DFT results

| crystal | symmetry | system | functional | density of states within about 0.4 eV of the Fermi level [states/eV per atom] |
|---|---|---|---|---|
| Hf2Ni9Sn | P4/mmm | neutral Hf vacancy, 48-atom cell | DFT-PBEsol | 0.868 |